Sr2Rh5Zn5 (Pmmm), neutral Zn vacancy (next to 4 Rh and 4 Zn), 24-atom cell, from the pure elements
functional: GGA-PBEsol
defect formation energy: 1.92 eV

Y3AgIn5 (P31m)
functional: r2SCAN+SOC
density of states within about 0.4 eV of the Fermi energy: 0.421 states/eV per atom

Mo1 S1 Se1 (R3m), nanosheet, 1-layer slab
functional: LDA
remark: doubtful
ionization potential (IP): 6.25 eV

Nb5 O8 Sr1 (P4/m), neutral interstitial boron atom, supercell size: 28 atoms, reference: pure elements
functional: GGA-PBEsol
defect formation energy: 0.16 eV